Task: estimate the HSE06 result for Ag2Cu2TeO6 [C2/m].
Answer: calculated least direct gap 2.44 eV and calculated band gap with spin-orbit coupling 2.28 eV

Task: estimate the r2SCAN result for FeSb3 skutterudite.
Answer: field gradient Vzz (Fe) 6.41 ×10²¹ V/m², field gradient's asymmetry (Fe) 0.00, field gradient Vzz (Sb) -18.6 ×10²¹ V/m², field gradient's asymmetry (Sb) 0.66, quadrupole coupling size (Sb) 244 MHz and highest NQR line (Sb) 68.4 MHz

Q: What does r2SCAN give for U2MnC3 [Immm, No. 71]?
A: The mean Bader basin volume (U) is 16.8 Å³, the mean Bader basin volume (Mn) is 10.9 Å³ and the mean Bader basin volume (C) is 11.8 Å³.

Task: estimate the r2SCAN result for ZrTi [Amm2, No. 38].
Answer: colour CIELAB (L*) 82, colour CIELAB (a*) -1, colour CIELAB (b*) 0.00 and colour CIELAB (C*) 1